DFT results

crystal  symmetry  system  functional  remark  result
IMo$_{3}$Se$_{3}$  R$\bar{3}$, No. 148  neutral native Mo interstitial (Mo$_\text{i}$), 28-atom supercell  optB88-vdW  doubtful: the average over energy may be far from the value at the Fermi level itself, and can even change the other way  density of states within about 0.4 eV of the Fermi level 0.366 states/eV per atom
Cs$_{3}$I$_{6}$La  P4$_{2}$/m, No. 84  Sr replacing La (Sr$_\text{La}$), 1 of 4 replaced  DFT (r2SCAN)  -  net spin moment of the cell 1 μB; largest spin moment on one atom 0.166 μB
C$_{2}$V$_{3}$  R$\bar{3}$c, No. 167  neutral interstitial H atom (H$_\text{i}$), 40-atom supercell  DFT-PBEsol  -  density of states within about 0.4 eV of the Fermi level 0.560 states/eV per atom
AlCuNiTi(110) surface  F$\bar{4}$3m, No. 216  t$_{film}$ = 10.4 Å  MVS  -  density of states within about 0.2 eV of the Fermi level 0.569 states/eV per atom